MnSn2 [I4/mcm] by HSE06 => magnetic moment per atom 1.3 μB/atom
MgCdTe2 [R3m], -1% uniaxial strain along [0001] by r²SCAN => total energy per atom referenced to zero strain 0.568 meV/atom, σ (uniaxial, tension positive) -0.486 GPa